First-principles data

formula & symmetry & system & functional & remark & result \\
\hline
Ti3CoIr2Rh3Al3 & Imm2 & - & optB88-vdW & - & mean density of states in a window of roughly ±0.4 eV centred on E_F 0.455 states/eV per atom \\
MoAl5 & C2/c & Sn_Mo, substituted fraction x = 1/6 & PBEsol & - & mean density of states in a window of roughly ±0.4 eV centred on E_F 0.369 states/eV per atom \\
YB4 & P4/mbm & Ca_Y, substituted fraction x = 1/8 & PBEsol & - & mean density of states in a window of roughly ±0.4 eV centred on E_F 0.123 states/eV per atom \\
Hf3Ta2NbN6 & P3m1 & - & WC & - & mean density of states in a window of roughly ±0.4 eV centred on E_F 0.287 states/eV per atom \\
Ti2Ag & I4/mmm & Pd_Ag, substituted fraction x = 1/9 & PBEsol & - & mean density of states in a window of roughly ±0.4 eV centred on E_F 0.779 states/eV per atom \\
TaW3S2Se6 & P3m1 & N_S (site 2 of 2), substituted fraction x = 1/6 & HSE06+D3(BJ) & - & mean density of states in a window of roughly ±0.4 eV centred on E_F 0.176 states/eV per atom \\
LaPt4Zn6 & P-6m2 & Au_Zn (11-fold site), substituted fraction x = 1/18 & PBEsol & - & mean density of states in a window of roughly ±0.4 eV centred on E_F 0.369 states/eV per atom \\
Au4InSnSb2 & I4/mmm & Pd substituting for Au (next to 2 In, 2 Sb and 2 Sn), 1 in 16 & HSE06 & doubtful & mean density of states in a window of roughly ±0.4 eV centred on E_F 0.418 states/eV per atom \\
MgMoFe4 & F-43m & Ti_Mo, substituted fraction x = 1/4 & LDA & doubtful & mean density of states in a window of roughly ±0.4 eV centred on E_F 1.067 states/eV per atom; spin polarization ratio near the Fermi energy -6.73 %; net μ_spin per cell 23.28 μ_B; largest on-site spin moment 1.641 μ_B \\
Zr4Bi3 & I-43d & - & r2SCAN+SOC & - & mean density of states in a window of roughly ±0.4 eV centred on E_F 0.737 states/eV per atom \\
Ti5Ge3 & P-31m & Ga_Ge, substituted fraction x = 1/18 & PBEsol & - & mean density of states in a window of roughly ±0.4 eV centred on E_F 0.737 states/eV per atom \\
Sn3P4 & R-3m & - & r²SCAN & - & mean density of states in a window of roughly ±0.4 eV centred on E_F 0.227 states/eV per atom \\
Mn2Co3Si & Cmmm & - & HSE06 & - & mean density of states in a window of roughly ±0.4 eV centred on E_F 0.356 states/eV per atom; spin polarization ratio near the Fermi energy -16.97 %; largest on-site spin moment 3.618 μ_B \\
YSi3 & I4/mmm & Hf_Y (site 1 of 2), dopant: Hf, 12.5% & HSE06 & - & mean density of states in a window of roughly ±0.4 eV centred on E_F 0.308 states/eV per atom \\
La2Sc & R32 & - & HISS & - & mean density of states in a window of roughly ±0.4 eV centred on E_F 1.265 states/eV per atom \\
CdPtSi & Pnma & - & HSE06 & - & mean density of states in a window of roughly ±0.4 eV centred on E_F 0.225 states/eV per atom \\
Ca3Al4Sn2 & P31m & Ga_Sn, substituted fraction x = 1/6 & r²SCAN & - & mean density of states in a window of roughly ±0.4 eV centred on E_F 0.308 states/eV per atom \\
Ba4Cu3O6Se & Im-3m & Se_Cu[0], 28 atoms per supercell & r²SCAN & - & mean density of states in a window of roughly ±0.4 eV centred on E_F 0.179 states/eV per atom \\
Sc3Cu2Ga3 & Cmcm & Ge_Ga (10-fold site), substituted fraction x = 1/18 & HSE06 & - & mean density of states in a window of roughly ±0.4 eV centred on E_F 0.403 states/eV per atom \\
Ba5Au2Ga & Fmmm & - & HSE06 & - & mean density of states in a window of roughly ±0.4 eV centred on E_F 0.836 states/eV per atom \\
Fe5Al8 & I-43m & Au_Al (12-fold site), substituted fraction x = 1/16 & MVS & - & mean density of states in a window of roughly ±0.4 eV centred on E_F 0.464 states/eV per atom; spin polarization ratio near the Fermi energy -55.84 %; largest on-site spin moment 2.412 μ_B \\
Sc3Au2Zn4 & C2/m & - & BLYP & - & mean density of states in a window of roughly ±0.4 eV centred on E_F 0.641 states/eV per atom \\
YPt2Al & R-3m & V_Pt[0], 32 atoms per supercell & r2SCAN+SOC & - & mean density of states in a window of roughly ±0.4 eV centred on E_F 0.450 states/eV per atom \\
TaMn2B4 & Immm & - & HISS & - & mean density of states in a window of roughly ±0.4 eV centred on E_F 0.202 states/eV per atom; spin polarization ratio near the Fermi energy 6.24 %; largest on-site spin moment 3.111 μ_B \\
AuCuSn2 & P-1 & Pd_Au (site 1 of 2), substituted fraction x = 1/6 & r²SCAN & - & mean density of states in a window of roughly ±0.4 eV centred on E_F 0.323 states/eV per atom \\
Y3CuAl3Ge2 & P31m & - & r²SCAN & - & mean density of states in a window of roughly ±0.4 eV centred on E_F 0.382 states/eV per atom \\
Mo3Co3Al2 & R32 & Cu_Al, substituted fraction x = 1/8 & r²SCAN & - & mean density of states in a window of roughly ±0.4 eV centred on E_F 0.854 states/eV per atom \\
Pt6Cu5As & Immm & Pt_Cu[0] (site 1 of 3), 36 atoms per supercell & r2SCAN+SOC & - & mean density of states in a window of roughly ±0.4 eV centred on E_F 0.474 states/eV per atom \\
VCr5Mo & P21/m & - & BEEF-vdW & - & mean density of states in a window of roughly ±0.4 eV centred on E_F 0.707 states/eV per atom; mixing energy relative to VMo6 and VCr6 in the R-3m structure 35.78 meV per atom \\
Ti3PtSi4 & Pm & - & v2-sregTM & - & mean density of states in a window of roughly ±0.4 eV centred on E_F 0.596 states/eV per atom \\
Ti3Ta2Ru4Co & P4mm & V_Ti[0] (next to 4 Co, 4 Ru, 1 Ta and 5 Ti), 40 atoms per supercell & r2SCAN+SOC & - & mean density of states in a window of roughly ±0.4 eV centred on E_F 0.710 states/eV per atom \\
La2AsTe & P4/mmm & - & r2SCAN+SOC & - & mean density of states in a window of roughly ±0.4 eV centred on E_F 0.450 states/eV per atom \\